Computed values

We ran r²SCAN on SrBi(BF4)F6 (P21/c) and found that its electron density-of-states effective mass is 1.9 m_e, its NC (300 K) is 6.5e+19 cm^-3, its splitting between the lowest and second-lowest conduction bands is 0.12 eV, its DOS effective mass m*_DOS (holes) is 21 m_e, its valence-band effective DOS at 300 K is 2.4e+21 cm^-3 and its ΔE(VB1–VB2) is 0.00 eV.
We ran r²SCAN on the Y-Ni-In compound Y6NiIn2 (#189) (remark: metallic, and in good metals electrons carry most of the heat) and found that its bulk/shear modulus ratio is 1.97, its longitudinal elastic wave velocity (vl) is 4.19 km/s, its transverse sound velocity is 2.30 km/s, its Debye velocity is 2.57 km/s, its Debye characteristic temperature is 252 K and its glass limit of κ_lat is 0.53 W/(m K).
We ran r²SCAN on the Y-Mg-Ni-Ga compound Y2MgNi4Ga3 (#115) and found that its E_f is -0.50 eV/atom.
When antiperovskite Fe3SnC is calculated with r²SCAN, the mean atoms-in-molecules (AIM) charge on Fe is 0.45 e, the mean atoms-in-molecules (AIM) charge on Sn is 0.06 e and the mean atoms-in-molecules (AIM) charge on C is -1.42 e.
We ran r²SCAN on the Sr-Ag-In-Al compound SrAg4In2Al (#166) and found that its unscreened Drude plasma frequency ħω_p is 5.51 eV, its lowest principal unscreened plasma frequency is 2.72 eV, its lowest plasmon energy is 9.64 eV, its LSPR quality factor −ε′/ε″ (λ = 633 nm) is 0.62, its total solar absorptance of an opaque surface is 30 % and its light transmittance τv of a 10 nm layer is 22 %.
When Mg2Ta2O7 (P-1) is calculated with HSE06, the calculated energy gap is 5.58 eV.
When silver vanadium oxide (Ag2V2O7) (#12) is calculated with HSE06, the calculated smallest direct band-gap energy Eg,dir is 1.55 eV.
When weberite-type Ho3TaO7 is calculated with r²SCAN, the average Bader volume per Ho atom is 13.1 Å^3, the average Bader volume per Ta atom is 8.9 Å^3 and the average Bader volume per O atom is 13.7 Å^3.
When silver telluride (Ag8Te) (#139) is calculated with r²SCAN, the calculated energy gap including spin-orbit interaction is 0.00 eV.
When the Zr-Mo-Pt compound Zr2MoPt (#123) is calculated with r²SCAN, the K0 is 170 GPa.
When the V-Co-Rh compound VCoRh2 (#123) is calculated with r²SCAN, the theoretical density is 10.1 g/cm3.
When potassium gold iodide (K3AuI2) (#71) is calculated with r2SCAN+rVV10, the electron effective mass along a is 0.37 m_e, the electron effective mass along the b axis is 23 m_e and the electron m* (∥ c) is 30 m_e.
We ran r²SCAN on Er2(SO4)3 (Pbcn) and found that its electron effective mass along a is 0.65 m_e, its electron m* (∥ c) is 0.68 m_e and its electron effective mass along the b axis is 0.79 m_e.
When the Hf-Ir-Pt compound Hf4IrPt3 (#25) is calculated with r²SCAN, the Re(ε) at 633 nm is -0.16 and the ε2 at 633 nm is 16.
When LaPaGe2O8 (I-4m2) is calculated with r²SCAN, the hole effective mass mh* in the (001) plane is 0.74 m_e and the hole effective mass along the c axis is 7.7 m_e.
When Ca3MgNi2 (C2/m) is calculated with r2SCAN+rVV10, the (ρλ)_max (worst transport axis) is 28.3 ×10⁻¹⁶ Ω m².
When Ag7TaS6 (Pc) is calculated with r²SCAN, the bulk modulus (K) is 33.7 GPa.
When the Fe-Cu-Zn compound FeCuZn2 (#166) is calculated with r²SCAN, the V/N is 12.6 A^3/atom.
We ran r²SCAN on the V-Rh-Pd compound V2Rh2Pd (#127) and found that its closest V–Rh contact distance is 2.46 Å and its minimum Pd–Pd interatomic distance is 2.78 Å.
When sodium lanthanum bromide (Na2LaBr4) (#74) is calculated with r2SCAN+rVV10, the E_f is -1.82 eV/atom.
We ran r2SCAN+rVV10 on cesium nickel vanadium sulfide (Cs2NiVS4) (#15) and found that its valence-band separation Ev1 − Ev2 within the VBM spin channel is 0.00 eV.
We ran r²SCAN on yttrium gold silicide (Y2AuSi2) (#127) and found that its Y 4d projected DOS at the Fermi level (states/eV per Y atom) is 0.71, its Au 5d projected DOS at the Fermi level (states/eV per Au atom) is 0.13 and its Si 3p projected DOS at the Fermi level (states/eV per Si atom) is 0.20.
When KCoTeO6 (#149) is calculated with HSE06, the calculated smallest direct band-gap energy Eg,dir is 2.18 eV and the calculated energy gap including spin-orbit interaction is 2.10 eV.
When lanthanum chromium selenide (LaCrSe3) (#62) is calculated with r²SCAN, the absolute value of eQV_zz/h at the chromium nucleus is 6.25 MHz and the highest-frequency Cr NQR line is 3.32 MHz.